DFT results

TaRu/CdZnTe$_{2}$(001) stack by r2SCAN -> interface energy 0.74 J/m²
Gd$_{3}$Si$_{5}$/Si(001) stack, with La segregation by r2SCAN -> interface energy 0.56 J/m²
YIn$_{3}$/6H-SiC(000$\bar{1}$) stack by r2SCAN -> interface energy 1.55 J/m²
YC$_{2}$/AlGaN$_{2}$(10$\bar{1}$0) stack by r2SCAN -> interface energy 0.92 J/m²
La$_{2}$Sn$_{5}$/CdTe(110) stack by r2SCAN -> interface energy -0.17 J/m²
WC on O-terminated diamond(110) by r2SCAN -> interface energy -0.11 J/m²
PtTe/Ge(001) stack by r2SCAN -> interface energy 0.51 J/m²
ScAg$_{4}$/6H-SiC(000$\bar{1}$) stack by r2SCAN -> interface energy 1.35 J/m²
IrSn$_{2}$/CdS(0001) stack by r2SCAN -> interface energy 0.77 J/m²
TiPt$_{8}$/InAlAs$_{2}$(001) stack by r2SCAN -> interface energy -0.10 J/m²
La$_{5}$Si$_{3}$/Si(111) stack, with Ir segregation by r2SCAN -> interface energy -0.36 J/m²
PtSn$_{2}$/CdZnTe$_{2}$(001) stack by r2SCAN -> interface energy 0.40 J/m²
ZrGe/SiGe(001) stack by r2SCAN -> interface energy 1.34 J/m²
V$_{3}$Rh/diamond(111) stack by r2SCAN -> interface energy 3.59 J/m²
Y$_{3}$Si$_{5}$/Si(001) stack, with Sb segregation by r2SCAN -> interface energy 0.99 J/m²
Ni$_{3}$Si/AlN(000$\bar{1}$) stack by r2SCAN -> interface energy 2.12 J/m²
ScIr/GaAs(110) stack by r2SCAN -> interface energy 0.57 J/m²
TaPd$_{2}$/AlGaN$_{2}$(0001) stack by r2SCAN -> interface energy 1.55 J/m²
Sc$_{5}$Si$_{3}$/Si(111) stack, with Se segregation by r2SCAN -> interface energy -0.06 J/m²
BaSi/ZnTe(001) stack by r2SCAN -> interface energy -1.44 J/m²
PdSn/ZnO(0001) stack by r2SCAN -> interface energy 1.44 J/m²
Hf$_{5}$Ge$_{3}$/GaN(000$\bar{1}$) stack by r2SCAN -> interface energy 0.98 J/m²
NiSi$_{2}$/Si(001) stack, with Mo segregation by r2SCAN -> interface energy 0.62 J/m²
HfPt3 on AlAs(001) by r2SCAN -> interface energy 0.90 J/m²